DFT results

When MnTe2 (#166) is calculated with r2SCAN+rVV10, the PDOS(E_F) of manganese 3d orbitals per eV per atom of Mn is 0.26, the PDOS(E_F) of tellurium 5s orbitals per eV per atom of Te is 0.011 and the PDOS(E_F) of tellurium 5p orbitals per eV per atom of Te is 0.50.

We ran DFT (r2SCAN) on CaCrNb2N4 (#63) and found that its V/N is 11.4 Å^3/atom.